First-principles data

Crystal & Space group & Case & Functional & Remark & Result \\
\hline
Ba1 Ga1 Ir2 Sn1 & P4/nmm, No. 129 & - & GGA-PBEsol & - & volume 21 Å3/atom \\
Ge1 K2 Se3 & P$\bar{1}$, No. 2 & - & HSE & - & calculated max. energy gap near E$_F$ 2.781 eV; calculated energy of the lowest unoccupied state relative to the highest occupied state 2.781 eV \\
I7 Nb3 Te1 & P3m1, No. 156 & sheet, 2 layers & rVV10 & - & energy of cleavage 0.4 J/m2 \\
Li3 O12 Sr1 Ta4 & Im$\bar{3}$, No. 204 & zinc on the lithium site, 1 in 6 & GGA-PBEsol & - & ΔE$_{sub}$ 3.3 eV \\
Ag1 Cu1 F6 & R$\bar{3}$, No. 148 & (11$\bar{2}$0) slab, 7.9 Å film & r²SCAN & - & EA 8.8 eV \\
ordered InTe$_{0.25}$Se$_{0.375}$S$_{0.375}$ & - & neutral tellurium-site vacancy (site 2 of 2) in a sheet, 32-atom cell & r²SCAN & - & thickness t measured between outermost atomic centres 5.576 Å; average outward breathing displacement of the defect's nearest neighbours -0.322 Å; largest displacement of a host atom 0.525 Å \\
Li2AuGe & F-43m & neutral Li-on-Au antisite, 32-atom cell & GGA-PBEsol & - & DOS within ~0.4 eV of E$_F$ 0.252 states/eV per atom \\
EuHBr (europium hydride bromide) & P4/nmm, No. 129 & (100) slab, 6.1 Å film & GGA-PBEsol & - & maximum local spin moment 6.737 μB \\
Hf2 N2 Se1 & P$\bar{3}$m1, No. 164 & - & r²SCAN & - & volume 15 Å3/atom \\
Ga2 Ge1 Rh2 & P$\bar{3}$m1, No. 164 & neutral germanium-site vacancy, 30-atom cell & GGA-PBEsol & - & DOS within ~0.4 eV of E$_F$ 0.548 states/eV per atom \\
Br1 H1 K2 S1 & P2$_1$/m, No. 11 & (010) slab, 9.6 Å film & GGA-PBEsol & - & calculated E$_g$^dir 3.126 eV \\
elpasolite Rb$_2$NaTiF$_6$ & - & oxygen on the fluorine site, 1 in 24 & r2SCAN+D3(BJ) & doubtful: the cells may differ in a second way, such as a distortion that only some of them made, so their differences needn't come from the stated change & DOS within ~0.4 eV of E$_F$ 0.133 states/eV per atom \\